DFT results

| formula | space group | system | functional | remark | result |
|---|---|---|---|---|---|
| sodium hexafluoroscandate | Fm-3m | - | DFT (PBEsol) | doubtful | mh* (harmonic average over directions) 3.688 m0 |
| InGaAlP3 | Imm2 | (001) in-plane biaxial strain of -1.5% | DFT-LDA | - | mh* (harmonic average over directions) 0.212 m0 |
| MgZn5O6 | Cm | - | DFT (PBE) | - | mh* (harmonic average over directions) 0.615 m0 |
| CsBa2PI2 | P-6m2 | on the lattice of CsBa2PBr2 | RPBE | doubtful | mh* (harmonic average over directions) 1.354 m0 |
| In2AlN3 | P-3m1 | - | WC | - | mh* (harmonic average over directions) 0.637 m0 |
| Hf2Si3C5 | R3m | - | DFT (PBEsol) | doubtful | mh* (harmonic average over directions) 1.172 m0 |
| elpasolite Rb2KBiF6 | - | - | DFT (PBE) | - | mh* (harmonic average over directions) 1.971 m0 |
| Cu3TeS3Cl | R3m | (0001) in-plane biaxial strain of +3%, no out-of-plane cell relaxation | DFT (PBEsol) | doubtful | mh* (harmonic average over directions) 0.638 m0 |
| Zn4S3Se | Pm | - | DFT (PBEsol) | - | mh* (harmonic average over directions) 0.367 m0 |
| GeSiN2O | Cc | - | rev-vdW-DF2 | doubtful | mh* (harmonic average over directions) 2.342 m0 |
| Ge2N2O | Imm2 | +1.5% uniaxial strain along [010] | PBEsol+D3(BJ) | - | mh* (harmonic average over directions) 1.481 m0; strain energy per atom 1.115 meV atom⁻¹; uniaxial normal stress (compression negative) 1.949 GPa |
| ZrTiN2O | Cm | at p = 20 GPa | DFT (PBEsol) | - | mh* (harmonic average over directions) 0.818 m0 |